Calculated properties

rVV10 run on Sn2Se3Te (P3m1) finished: N(E) within ~0.2 eV of EF = 0.319 states/eV per atom, arithmetic mean of the Voigt and Reuss shear moduli = 11.06 GPa, isotropic Young's modulus in the Voigt–Reuss–Hill (VRH) scheme = 29.69 GPa, c11 = 68.16 GPa, c12 = 29.07 GPa, c13 = 23.11 GPa
WC run on orthorhombic TiTaPtAl5 (Pmm2, orthorhombic) finished: N(E) within ~0.2 eV of EF = 0.497 states/eV per atom
DFT (PBEsol) run on orthorhombic PtAu2 (Cmcm, orthorhombic) finished: N(E) within ~0.2 eV of EF = 0.386 states/eV per atom, intraband plasma frequency ωp (isotropic average) = 5.755 eV, orientation-averaged ρλ product = 12.12 10⁻¹⁶ Ω m²
SOGGA11 run on cubic IrNiCuAl (F-43m, cubic) finished: N(E) within ~0.2 eV of EF = 0.523 states/eV per atom, Fermi-surface average of vF = 4.002 10⁵ m/s, arithmetic mean of the Voigt and Reuss shear moduli = 61.32 GPa, isotropic Young's modulus in the Voigt–Reuss–Hill (VRH) scheme = 166.2 GPa, c11 = 223.6 GPa, c12 = 174.3 GPa
r2SCAN meta-GGA run on hexagonal Ir3Zn (P-6m2, hexagonal), fixed Co3Zn cell finished: N(E) within ~0.2 eV of EF = 0.641 states/eV per atom, Fermi-surface average of vF = 5.532 10⁵ m/s
TM run on trigonal Hf3S2Se2Te2 (P3m1, trigonal), (0001) plane strained biaxially by -0.75% finished: N(E) within ~0.2 eV of EF = 0.221 states/eV per atom
AM05 run on tetragonal HfV3Ru4 (P4/mmm, tetragonal) finished: N(E) within ~0.2 eV of EF = 1.205 states/eV per atom, spin polarization P close to the Fermi level = 40.86 %, highest spin magnetic moment among all atomic sites = 0.972 Bohr magnetons
HSEsol run on tetragonal RhNiSb (P4/nmm, tetragonal) finished: N(E) within ~0.2 eV of EF = 0.112 states/eV per atom
DFT (PBEsol) run on tetragonal Mg3RhAg2 (P4/mmm, tetragonal) finished: N(E) within ~0.2 eV of EF = 0.300 states/eV per atom, arithmetic mean of the Voigt and Reuss shear moduli = 40.07 GPa, isotropic Young's modulus in the Voigt–Reuss–Hill (VRH) scheme = 103.7 GPa, c11 = 131.7 GPa, c12 = 62.72 GPa, c13 = 69.73 GPa
r2SCAN meta-GGA run on HfTi2C2 (R-3m) finished: N(E) within ~0.2 eV of EF = 0.571 states/eV per atom, intraband plasma frequency ωp (isotropic average) = 3.292 eV, ħω_p,ab = 3.508 eV, Drude plasma frequency for light polarized along c = 2.809 eV, orientation-averaged ρλ product = 16.52 10⁻¹⁶ Ω m², bulk resistivity × MFP, basal plane = 14.77 10⁻¹⁶ Ω m²
r2SCAN meta-GGA run on hexagonal MoPdGe (P-62m, hexagonal), fixed TiPdGe cell finished: N(E) within ~0.2 eV of EF = 0.836 states/eV per atom
r²SCAN+SOC run on orthorhombic MoCu (Pmma, orthorhombic), fixed MoPt cell finished: N(E) within ~0.2 eV of EF = 0.743 states/eV per atom, Fermi-surface average of vF = 3.894 10⁵ m/s
DFT-LDA run on MgMnNi2C (P4/mmm) (remark: not the ground state) finished: N(E) within ~0.2 eV of EF = 0.658 states/eV per atom, spin polarization P close to the Fermi level = -48.79 %, highest spin magnetic moment among all atomic sites = 1.308 Bohr magnetons
GAM run on CeLiGe (P63/mmc) finished: N(E) within ~0.2 eV of EF = 3.051 states/eV per atom, spin polarization P close to the Fermi level = 83.92 %, highest spin magnetic moment among all atomic sites = 1.121 Bohr magnetons
OFR2 run on tetragonal Y2LaGaN (P4/mmm, tetragonal) finished: N(E) within ~0.2 eV of EF = 0.391 states/eV per atom
TPSS run on Cr3Si-type Nb3Si, ε_[110] = +1%, uniaxial finished: N(E) within ~0.2 eV of EF = 1.372 states/eV per atom, strain energy = 1.009 meV/atom, tension-positive uniaxial stress = 1.993 GPa
r2SCAN meta-GGA run on tetragonal IrWO5 (I4mm, tetragonal) finished: N(E) within ~0.2 eV of EF = 0.389 states/eV per atom, spin polarization P close to the Fermi level = -56.73 %, highest spin magnetic moment among all atomic sites = 1.131 Bohr magnetons
r2SCAN meta-GGA run on TiMo3 (P4/nmm) (remark: doubtful) finished: N(E) within ~0.2 eV of EF = 0.659 states/eV per atom
rMS-RPBEl run on tetragonal LaHf2In3 (P4/mmm, tetragonal) finished: N(E) within ~0.2 eV of EF = 0.755 states/eV per atom
HSE06 hybrid DFT run on hexagonal MgTiAu2 (P6_3/mmc, hexagonal), fixed MgScAu2 cell finished: N(E) within ~0.2 eV of EF = 0.436 states/eV per atom
HISS run on rhombohedral Hf2GaC (R-3m, rhombohedral), ε_[11-20] = +1.5%, uniaxial finished: N(E) within ~0.2 eV of EF = 0.221 states/eV per atom, Fermi-surface average of vF = 6.884 10⁵ m/s, strain energy = 3.097 meV/atom, tension-positive uniaxial stress = 4.019 GPa
HSE06 hybrid DFT run on tetragonal PtNi4 (I4/m, tetragonal), -4.5% strain along the [110] axis, no transverse cell relaxation finished: N(E) within ~0.2 eV of EF = 0.357 states/eV per atom, spin polarization P close to the Fermi level = -40.51 %, highest spin magnetic moment among all atomic sites = 0.994 Bohr magnetons, strain energy = 25.75 meV/atom, tension-positive uniaxial stress = -15.88 GPa
LDA (VWN) run on Mn3SnGe2 (P6/mmm) finished: N(E) within ~0.2 eV of EF = 0.567 states/eV per atom, spin polarization P close to the Fermi level = -15.21 %, highest spin magnetic moment among all atomic sites = 1.985 Bohr magnetons
SCAN run on tetragonal Au5Ag (P4/mmm, tetragonal) finished: N(E) within ~0.2 eV of EF = 0.290 states/eV per atom